| Formula | Case | Theory | Remark | Reaction energy including product desorption, relative to the separated reactants [eV] |
|---|---|---|---|---|
| amorphous TiO$_{2}$ surface with an OH density of 4.1 nm⁻² | reaction O-[C6H11]* + MoCl5 → O-MoCl4* + [C6H11]Cl at a full inhibitor layer of 3-hexyne (bound by hexyne + H* → C6H11*; 2.7 per nm²), 1.46 nm² cell | HSE06-D3(BJ)//r2SCAN+rVV10 | not checked against measurements; one patch of a glass that a learned potential made; the separated products may be too high | -0.99 |